Simulation summary

We ran HSE06+D3(BJ) on rhombohedral titanium monofluoride [R-3m, No. 166] (remark: doubtful: the average over energy may be far from the value at the Fermi level itself, and can even change the other way) and found that its average DOS within approximately ±0.2 eV of the Fermi level is 0.203 states/eV per atom and its mean Fermi velocity ⟨vF⟩ is 1.366 10⁵ m/s.
When tetragonal HfSnO4 [I-4m2, No. 119] is calculated with GGA-PBEsol, the ΔEf is -2.59 eV per atom.
We ran HSE on monoclinic Cd3ZnSe3Te [Cm, No. 8] (uniaxial strain ∥ [100]: +1.5%) and found that its mean atomic volume is 29.1 Å³ per atom.
We ran r²SCAN on Ga2AlSb2As [Imm2] and found that its directionally averaged hole effective mass (harmonic mean) is 0.135 m0.
When NaBiSe2 [R-3m] is calculated with HSE, the calculated energy band gap is 1.71 eV.
When monoclinic CaAgSn [C2, No. 5] is calculated with BEEF-vdW, the calculated energy band gap is 0.00 eV.
When black phosphorus [Cmce, No. 64] (shear strain of +1.5% between the [100] and [001] directions) is calculated with HSE06+D3(BJ), the average DOS within approximately ±0.2 eV of the Fermi level is 0.017 states/eV per atom, the strain-induced change in total energy is 1.115 meV per atom and the shear stress is 1.358 GPa.
When trigonal tellurium [P3121, No. 152] (at a pressure of 2 GPa) is calculated with r²SCAN (remark: doubtful: two programs disagree under PBEsol), the CTE perpendicular to c at room temperature is 20.71 ×10⁻⁶ K⁻¹ and the linear thermal expansivity along c at room temperature is 1.039 ×10⁻⁶ K⁻¹. When Te (trigonal, P3121) at ambient pressure is measured, the linear thermal expansion coefficient is 27.5 10⁻⁶/K (in the basal plane, 303 K) and the linear thermal expansion coefficient is -1.6 10⁻⁶/K (single crystal, along c, 293 to 373 K).
We ran LDA on Pt3VSe2Te6 [P3m1] (remark: doubtful) and found that its mean atomic volume is 22.7 Å³ per atom.
We ran r²SCAN on rhombohedral Li2AgBiBr6 [R3, No. 146] (+1% isotropic strain within the (0001) plane) and found that its unit-cell parameter a is 7.106 Å, its lattice parameter c is 19.12 Å, its crystal density is 4.829 g/cm^3, its average nearest-neighbor distance is 2.743 Å, its shortest center-to-vertex distance in the Li coordination polyhedron is 2.673 Å and its longest Li bond length in the first coordination shell is 2.958 Å.
We ran r²SCAN on trigonal Sc2AlN3 [P-3m1, No. 164] (+2.4% isotropic strain within the (0001) plane) and found that its strain perpendicular to the (0001) plane is -0.881 %.
We ran GGA-PBEsol on WS3 [P21/c] and found that its mean atomic volume is 24.1 Å³ per atom.
We ran PET-MAD-S 1.6 (machine-learned potential) on hexagonal Nb3C2P [P63/mmc, No. 194] and found that its mean atomic volume is 12.9 Å³ per atom.
We ran r²SCAN on Ni3Si [Pm-3m] (+1% uniaxial strain along [110]) and found that its average DOS within approximately ±0.2 eV of the Fermi level is 0.549 states/eV per atom, its mean Fermi velocity ⟨vF⟩ is 1.578 10⁵ m/s, its strain-induced change in total energy is 0.982 meV per atom and its uniaxial tensile stress (negative in compression) is 3.017 GPa.
When LaZn2Ge2 [P-3m1] is calculated with BEEF-vdW, the ΔEf is -0.37 eV per atom.
When rhombohedral MgCdHg3S5 [R3m, No. 160] is calculated with PET-MAD-S 1.6 (machine-learned potential), the ΔEf is -0.63 eV per atom.
We ran WC on triclinic NaMgBO3 [P-1, No. 2] and found that its calculated smallest valence-to-conduction band gap at the same k-point is 4.060 eV.
When cubic IrCu2Al [F-43m, No. 216] is calculated with GGA-PBEsol (remark: without LO-TO splitting), the top zone-centre optical mode is 313 1/cm.
We ran LDA on tetragonal Al4PAsSb2 [P-4m2, No. 115] and found that its calculated smallest valence-to-conduction band gap at the same k-point is 0.683 eV.
When hexagonal ZrVAs2 [P63mc, No. 186] (lattice parameters set to ZrTiAs2 values) is calculated with PBEsol+DMFT, the maximum dynamically screened moment of a d shell in the paramagnetic state is 2.032 μ_B and the highest instantaneous on-site magnetic moment of the d electrons is 2.584 μ_B.
When orthorhombic Hg2Mg2STe2Se [Amm2, No. 38] (lattice parameters set to Cd2Mg2STe2Se values) is calculated with HSE, the calculated energy band gap is 1.18 eV.
When trigonal Hf2C [P-3m1, No. 164] is calculated with GGA-PBEsol, the frequency of the lowest Γ-point optical mode (negative values denote imaginary frequencies) is 131.2 1/cm.
When CuAuF4 [C2/m] is calculated with HSE06+D3(BJ) (remark: doubtful: the cell and its end members may not have kept one structure), the enthalpy of mixing ΔH_mix from the Cmce end members AuF2 and CuF2 is -31.04 meV per atom.
We ran GGA-PBEsol on rhombohedral LiSnAs [R-3m, No. 166] and found that its mean atomic volume is 21.7 Å³ per atom.